First-principles data

- HfTiSSe3 [C2/m], two-dimensional (2D) nanosheet, number of layers: 2: HSE06+D3 conduction band minimum below the vacuum level 5.2 eV